First-principles data

Q: What does SCAN give for Zr4S5Se2Te in #156 (remark: doubtful: the average over energy may be far from the value at the Fermi level itself, and can even change the other way)?
A: The density of states within about 0.4 eV of the Fermi level is 0.405 states/eV per atom.

Q: What does hybrid DFT (HSE06) give for Gd2CN2O2 in P-3m1 (+1.5% biaxial strain in the (0001) plane)?
A: The electron effective mass is 0.71 m_e.

Q: What does PET-OMat-S (machine-learned potential) give for RePd12 in #204?
A: The formation energy is 0.05 eV/atom.

Task: estimate the PET-OMat-S (machine-learned potential) result for ZnB2GeN4 in #121.
Answer: shear modulus (Hill average) 159.7 GPa, Young's modulus (Hill average) 393.4 GPa, elastic constant C11 376.0 GPa, elastic constant C12 160.6 GPa, elastic constant C13 167.0 GPa and elastic constant C33 475.6 GPa